formula & space group & theory & result \\
\hline
orthorhombic RbSrMoF6 & Imma & r²SCAN+U & electron effective mass along [100] 0.60 m0; electron effective mass m$_e$* along the c direction 2.8 m0; electron effective mass along the b axis 4.5 m0 \\
IrAuF$_6$ & P$\bar{1}$ & DFT-r2SCAN & elastic stiffness constant C$_{45}$ 0.4 GPa; elastic stiffness constant C$_{46}$ -3.3 GPa; elastic stiffness constant C$_{56}$ -8.5 GPa \\